Computed values

FeMg4Rh5(101) surface in P4/mmm, 6.0 Å film by DFT (PBEsol) => surface energy 2.10 J/m2
PbSe2Sn(11-20) surface in R-3m, 4.3 Å film by r2SCAN+SOC (remark: doubtful: it includes the strain energy of another functional's geometry) => surface energy 0.16 J/m2